MgBe3Se4 (P63mc) by PET-OMat-S+D3(BJ) (machine-learned potential) => bulk modulus 70 GPa
Mo₂Ru (Fd3̄m) by PBEsol => cell volume per atom 15 Å^3/atom
Rb4HICl2 (Cmmm) by HSE06 => theoretical bandgap energy 4.9 eV
HfVAl2 (P4/mmm) by r2SCAN => basal-plane ρλ 11.97 10⁻¹⁶ Ω m², ρλ product along [001] 13.81 10⁻¹⁶ Ω m²
BaPt₂Au₃ (Cmmm) by HSE06 => theoretical bandgap energy 0.0 eV
SiGe (P3m1), at 1.5 GPa by B3LYP => frequency of the lowest Γ-point optical mode (negative values denote imaginary frequencies) 64.05 cm⁻¹
Mg₂OsRuO₈ (P2) by HSE06 => net magnetization 0.2 μ_B/atom
IrRh₂Zn (Cmmm) by PBEsol => bulk modulus 269 GPa
Hf₂SnS₂Se₄ (P3m1) by vdW-DF-cx (remark: doubtful: it includes the strain energy of another functional's geometry) => ΔHf -1.2 eV/atom
SrIn₂I₄ (C2/m), biaxial ε∥ = -1.6%, (010) plane by rev-vdW-DF2 => E(ε) − E(0) 1.395 meV atom⁻¹, mean in-plane stress (negative in compression) -0.332 GPa
Li₂SrSe₂ (P3̄m1) by mBEEF => hole conductivity effective mass (directional harmonic mean) 0.610 m0
Ta₂NbIr (P4/mmm) by PBEsol => elastic-constant Debye temperature TD 311.2 K
Y₃CuIn₂Al₃ (P6̄2m) by PET-OMAD-S (machine-learned potential) (remark: without LO-TO splitting) => ω_max(Γ) 294 cm⁻¹
Rh2ZnIn (P4/mmm), on the lattice of Rh2ZnAl by PET-MAD-S 1.6 (machine-learned potential) (remark: without LO-TO splitting) => ω_max(Γ) 259 cm⁻¹
Si2CN4 (Aea2) by LMBJ => theoretical bandgap energy 6.0 eV
Cu₃Pt (R3̄m) by PET-OMat-S (machine-learned potential) (remark: without LO-TO splitting) => ω_max(Γ) 244 cm⁻¹
Hf₄ZrS₉Te (P3m1) by rVV10 => frequency of the lowest Γ-point optical mode (negative values denote imaginary frequencies) 12.80 cm⁻¹
CsClF6 (R-3m), +2% uniaxial strain along [11-20], other dimensions held by r²SCAN+rVV10 => E(ε) − E(0) 0.557 meV atom⁻¹, uniaxial stress (tension positive) 0.518 GPa
NbRh4Al5 (P4/mmm) by HSE06 => bulk modulus 200 GPa
Ga2S2Te (I41md), +3% uniaxial strain along [100], other dimensions held by HSE06 => theoretical Eg (direct) 2.973 eV
SrMnSn (P4/nmm) by HSE06 => theoretical bandgap energy 0.2 eV
Ga₅PAs₄ (I4̄m2), (001) biaxial strain, ε∥ = +1.6%, ε⊥ = 0 by HSE06 => mean nearest-neighbour distance 2.462 Å, minimum distance from Ga to its nearest neighbors 2.424 Å, longest Ga bond length in the first coordination shell 2.479 Å
Zr₂AuZn (Pmm2) by PET-OMat-S (machine-learned potential) => cell volume per atom 19 Å^3/atom
MoAs2 (C2/m), +4.5% uniaxial strain along [001] by MACE-MPA-0 (machine-learned potential) => E(ε) − E(0) 24.05 meV atom⁻¹, uniaxial stress (tension positive) 9.899 GPa
K2Li2SnSe4 (C2/m) by r2SCAN => cell volume per atom 25 Å^3/atom
Nb₃Mo₃PtAl (R3) by PBEsol => frequency of the lowest Γ-point optical mode (negative values denote imaginary frequencies) 106.4 cm⁻¹
Rb₃CuI₂ (Immm), cell parameters taken from Rb₃AuI₂ by PBEsol => frequency of the lowest Γ-point optical mode (negative values denote imaginary frequencies) 33.70 cm⁻¹
Rb₂InBiI₆ (R3), at 1 GPa by mBEEF => theoretical Eg (direct) 0.989 eV
Ba₃MgO (Pm3̄m) by r2SCAN => electrical resistivity at 300 K 63 uOhm cm
Sc₃Co (P6₃/mmc), cell parameters taken from Sc₃Sn by HSE06 (remark: doubtful: the cells may be in different spin or electronic states, so their differences needn't come from the stated change; without LO-TO splitting) => ω_max(Γ) 275 cm⁻¹
Sc₃AgAl₂ (P4/mmm), cell parameters taken from Sc₃CuAl₂ by PBEsol => density of electronic states g(E) within roughly 0.2 eV on either side of the Fermi level 0.656 states/eV per atom
CoGa₂Se₄ (I4̄2m), biaxial ε∥ = -1.5%, (001) plane by LDA => maximum local spin moment 2.021 μB